DFT results

SnRh<sub>5</sub>Sc<sub>2</sub> (Pbam) by r2SCAN meta-GGA → plasma frequency 3.05 eV, v<sub>F</sub>,rms 2.75 ×10⁵ m/s, ρ<sub>0λ</sub> product 16.4 ×10⁻¹⁶ Ω m², smallest principal plasma frequency 2.84 eV, maximum Drude plasma frequency 3.15 eV, ρλ product along the best axis 15.0 ×10⁻¹⁶ Ω m²
Pd<sub>2</sub>Mg<sub>2</sub>Si<sub>3</sub> (C2/m) by r2SCAN meta-GGA → plasma frequency 5.56 eV, v<sub>F</sub>,rms 8.20 ×10⁵ m/s, ρ<sub>0λ</sub> product 13.6 ×10⁻¹⁶ Ω m², smallest principal plasma frequency 5.34 eV, maximum Drude plasma frequency 5.75 eV, ρλ product along the best axis 12.8 ×10⁻¹⁶ Ω m²
InZnPtZr (F-43m) by r2SCAN meta-GGA → plasma frequency 5.02 eV, v<sub>F</sub>,rms 7.13 ×10⁵ m/s, ρ<sub>0λ</sub> product 14.1 ×10⁻¹⁶ Ω m²
PtSc<sub>3</sub>Si<sub>3</sub> (Pnma) by r2SCAN meta-GGA → plasma frequency 2.06 eV, v<sub>F</sub>,rms 2.25 ×10⁵ m/s, ρ<sub>0λ</sub> product 27.8 ×10⁻¹⁶ Ω m², smallest principal plasma frequency 1.78 eV, maximum Drude plasma frequency 2.34 eV, ρλ product along the best axis 21.3 ×10⁻¹⁶ Ω m²
RuY<sub>3</sub>B<sub>7</sub> (Cmcm) by r2SCAN meta-GGA → plasma frequency 1.51 eV, v<sub>F</sub>,rms 2.04 ×10⁵ m/s, ρ<sub>0λ</sub> product 59.4 ×10⁻¹⁶ Ω m², smallest principal plasma frequency 1.45 eV, maximum Drude plasma frequency 1.54 eV, ρλ product along the best axis 53.6 ×10⁻¹⁶ Ω m²
Ga<sub>4</sub>Au<sub>5</sub>Ba<sub>2</sub> (Fmmm) by r2SCAN meta-GGA → plasma frequency 4.39 eV, v<sub>F</sub>,rms 6.43 ×10⁵ m/s, ρ<sub>0λ</sub> product 17.1 ×10⁻¹⁶ Ω m², smallest principal plasma frequency 3.39 eV, maximum Drude plasma frequency 5.32 eV, ρλ product along the best axis 12.8 ×10⁻¹⁶ Ω m²
Ga<sub>2</sub>Pd<sub>4</sub>LaCa<sub>2</sub> (C2/m) by r2SCAN meta-GGA → plasma frequency 3.88 eV, v<sub>F</sub>,rms 5.02 ×10⁵ m/s, ρ<sub>0λ</sub> product 17.8 ×10⁻¹⁶ Ω m², smallest principal plasma frequency 2.78 eV, maximum Drude plasma frequency 5.01 eV, ρλ product along the best axis 12.2 ×10⁻¹⁶ Ω m²
Ga<sub>2</sub>RuNi<sub>9</sub> (P4/mmm) by r2SCAN meta-GGA → plasma frequency 4.37 eV, v<sub>F</sub>,rms 3.45 ×10⁵ m/s, ρ<sub>0λ</sub> product 11.0 ×10⁻¹⁶ Ω m², smallest principal plasma frequency 4.24 eV, maximum Drude plasma frequency 4.43 eV, ρλ product along the best axis 10.4 ×10⁻¹⁶ Ω m²
Hg<sub>2</sub>Mg (I4/mmm) by r2SCAN meta-GGA → plasma frequency 6.91 eV, v<sub>F</sub>,rms 12.3 ×10⁵ m/s, ρ<sub>0λ</sub> product 13.2 ×10⁻¹⁶ Ω m², smallest principal plasma frequency 5.97 eV, maximum Drude plasma frequency 7.33 eV, ρλ product along the best axis 11.8 ×10⁻¹⁶ Ω m²
Sc<sub>3</sub>PTe<sub>2</sub> (C2/c) by r2SCAN meta-GGA → plasma frequency 3.17 eV, v<sub>F</sub>,rms 3.77 ×10⁵ m/s, ρ<sub>0λ</sub> product 19.9 ×10⁻¹⁶ Ω m², smallest principal plasma frequency 2.28 eV, maximum Drude plasma frequency 3.89 eV, ρλ product along the best axis 14.3 ×10⁻¹⁶ Ω m²
Hf<sub>4</sub>C<sub>2</sub>SbAs (P-6m2) by r2SCAN meta-GGA → plasma frequency 3.81 eV, v<sub>F</sub>,rms 4.01 ×10⁵ m/s, ρ<sub>0λ</sub> product 15.0 ×10⁻¹⁶ Ω m², smallest principal plasma frequency 1.98 eV, maximum Drude plasma frequency 4.45 eV, ρλ product along the best axis 11.4 ×10⁻¹⁶ Ω m²
Er3NiAl3Ge2 (P-62m) by r2SCAN meta-GGA → plasma frequency 3.21 eV, v<sub>F</sub>,rms 4.35 ×10⁵ m/s, ρ<sub>0λ</sub> product 23.1 ×10⁻¹⁶ Ω m², smallest principal plasma frequency 2.85 eV, maximum Drude plasma frequency 3.38 eV, ρλ product along the best axis 20.4 ×10⁻¹⁶ Ω m²
Ru<sub>6</sub>MnV<sub>5</sub> (Cmmm) by r2SCAN meta-GGA → plasma frequency 3.83 eV, v<sub>F</sub>,rms 3.08 ×10⁵ m/s, ρ<sub>0λ</sub> product 12.1 ×10⁻¹⁶ Ω m², smallest principal plasma frequency 3.65 eV, maximum Drude plasma frequency 4.01 eV, ρλ product along the best axis 10.5 ×10⁻¹⁶ Ω m²
AgCu<sub>2</sub>La<sub>6</sub> (Immm) by r2SCAN meta-GGA → plasma frequency 1.83 eV, v<sub>F</sub>,rms 1.84 ×10⁵ m/s, ρ<sub>0λ</sub> product 29.8 ×10⁻¹⁶ Ω m², smallest principal plasma frequency 1.71 eV, maximum Drude plasma frequency 2.04 eV, ρλ product along the best axis 24.2 ×10⁻¹⁶ Ω m²
Ag<sub>2</sub>Y<sub>5</sub>Sb (I4/mcm) by r2SCAN meta-GGA → plasma frequency 2.10 eV, v<sub>F</sub>,rms 2.31 ×10⁵ m/s, ρ<sub>0λ</sub> product 27.9 ×10⁻¹⁶ Ω m², smallest principal plasma frequency 1.90 eV, maximum Drude plasma frequency 2.44 eV, ρλ product along the best axis 22.0 ×10⁻¹⁶ Ω m²
AlHf<sub>2</sub>Si<sub>3</sub> (Amm2) by r2SCAN meta-GGA → plasma frequency 3.67 eV, v<sub>F</sub>,rms 5.93 ×10⁵ m/s, ρ<sub>0λ</sub> product 23.6 ×10⁻¹⁶ Ω m², smallest principal plasma frequency 2.79 eV, maximum Drude plasma frequency 4.75 eV, ρλ product along the best axis 15.7 ×10⁻¹⁶ Ω m²